First-principles data

compound, symmetry, case, functional, remark, result
Nb2AlC MAX phase, P63/mmc, "(10-10) surface, 10.7 Å film", DFT-r2SCAN, -, density of states within about 0.2 eV of the Fermi level 0.529 states/eV per atom
TaVO4, Cmmm, "(010) surface, 6.7 Å film", DFT-PBE, -, density of states within about 0.2 eV of the Fermi level 0.503 states/eV per atom; spin polarisation near the Fermi level 100 %; largest spin moment on one atom 1.787 μB
titanium disulphide, P3̄m1, "free-standing 2D crystal, 3-layer slab", DFT (LDA), doubtful, density of states within about 0.2 eV of the Fermi level 0.175 states/eV per atom
CuPt₃(110) surface, Pmmm, film 9.0 angstroms in thickness, DFT-PBE, -, density of states within about 0.2 eV of the Fermi level 1.302 states/eV per atom
hcp Ir, P63/mmc, "(0001) surface, 20.0 Å film", vdW-DF-C09, -, density of states within about 0.2 eV of the Fermi level 1.345 states/eV per atom
CoO₂Pt delafossite(112̄0) surface, -, film 4.2 angstroms in thickness, DFT-PBEsol, -, density of states within about 0.2 eV of the Fermi level 0.854 states/eV per atom
AlCo₂Fe, Fm3̄m, -, DFT-PBEsol, doubtful, density of states within about 0.2 eV of the Fermi level 0.285 states/eV per atom; spin polarisation near the Fermi level 50.77 %
CoSn2, -, "(101) film, about 8 Å thick, with Si for the outermost Sn", PW91, -, density of states within about 0.2 eV of the Fermi level 0.719 states/eV per atom
GeSi₅Ta₃(001) surface, C2, film 19.8 angstroms in thickness, DFT-PBEsol, -, density of states within about 0.2 eV of the Fermi level 0.548 states/eV per atom
NiPt, P-6m2, "(11-20) surface, 6.7 Å film", DFT-r2SCAN, -, density of states within about 0.2 eV of the Fermi level 0.668 states/eV per atom; spin polarisation near the Fermi level -44.62 %; largest spin moment on one atom 0.996 μB
ScAg2, I4/mmm, -, DFT-r2SCAN, -, density of states within about 0.2 eV of the Fermi level 0.383 states/eV per atom; mean Fermi velocity 5.389 10⁵ m/s
NiP₄Pb₃(100) surface, I4̄2m, film 11.9 angstroms in thickness, DFT-PBE, -, density of states within about 0.2 eV of the Fermi level 0.393 states/eV per atom
LuY(101̄0) surface, R3̄m, film 7.0 angstroms in thickness, DFT-PBEsol, -, density of states within about 0.2 eV of the Fermi level 1.983 states/eV per atom
SnHgSeTe, R3m, -, PBE+D3(BJ), doubtful, density of states within about 0.2 eV of the Fermi level 0.176 states/eV per atom
Au₂CaCd, -, "slab cut parallel to the (110) plane, thickness ≈ 7 Å, In substituted for the outermost Ca", WC, doubtful, density of states within about 0.2 eV of the Fermi level 0.301 states/eV per atom
TiIrO4, P21/c, "(010) surface, 7.3 Å film", DFT-PBE, -, density of states within about 0.2 eV of the Fermi level 0.449 states/eV per atom
CoFe₂Ni(110) surface, P4/mmm, film 8.1 angstroms in thickness, DFT-r2SCAN, "doubtful: the cells may differ in a second way, such as a distortion that only some of them made, so their differences needn't come from the stated change", density of states within about 0.2 eV of the Fermi level 0.504 states/eV per atom; spin polarisation near the Fermi level -51.53 %
AgCuAl, Imm2, "(010) surface, 6.3 Å film", DFT-r2SCAN, -, density of states within about 0.2 eV of the Fermi level 0.279 states/eV per atom
CoNiSiSn(110) surface, P4mm, film 6.8 angstroms in thickness, DFT-PBEsol, -, density of states within about 0.2 eV of the Fermi level 0.684 states/eV per atom
GaSbTi(100) surface, Fdd2, film 3.9 angstroms in thickness, DFT-PBEsol, -, density of states within about 0.2 eV of the Fermi level 0.653 states/eV per atom
Au₂InSn, Pmn2₁, -, DFT-PBEsol, -, density of states within about 0.2 eV of the Fermi level 0.378 states/eV per atom
B₂FeNi, Pmn2₁, -, RPBE, doubtful, density of states within about 0.2 eV of the Fermi level 0.374 states/eV per atom
NbRu₂Ta(110) surface, P4/mmm, film 8.6 angstroms in thickness, rVV10, -, density of states within about 0.2 eV of the Fermi level 0.973 states/eV per atom
WGeSi, I4mm, "(110) surface, 13.8 Å film", DFT-PBE, -, density of states within about 0.2 eV of the Fermi level 0.552 states/eV per atom
CoNiSi₄(100) surface, P4/nmm, film 3.8 angstroms in thickness, DFT (LDA), -, density of states within about 0.2 eV of the Fermi level 0.506 states/eV per atom
tantalum(IV) selenide, P6₃/mmc, "free-standing 2D crystal, 4-layer slab", DFT-PBE, -, density of states within about 0.2 eV of the Fermi level 0.802 states/eV per atom
CoFe₅Ni₂, Cmm2, -, DFT-PBEsol, -, density of states within about 0.2 eV of the Fermi level 1.035 states/eV per atom; spin polarisation near the Fermi level -16.64 %; largest spin moment on one atom 2.538 μB
NiAl6, R-3m, "(11-20) surface, 5.6 Å film", DFT-PBEsol, -, density of states within about 0.2 eV of the Fermi level 0.412 states/eV per atom
corundum V2O3, R-3c, "(0001) surface, 7.1 Å film", DFT (LDA), -, density of states within about 0.2 eV of the Fermi level 0.905 states/eV per atom; largest spin moment on one atom 0.000 μB
AuPdSn₂(112̄0) surface, P3̄m1, film 8.4 angstroms in thickness, DFT-PBE, -, density of states within about 0.2 eV of the Fermi level 0.548 states/eV per atom
HfNTi, Cmmm, -, DFT-r2SCAN, -, density of states within about 0.2 eV of the Fermi level 0.418 states/eV per atom
Ge₂NiPt(010) surface, P2₁/m, film 5.5 angstroms in thickness, DFT-PBE, -, density of states within about 0.2 eV of the Fermi level 0.558 states/eV per atom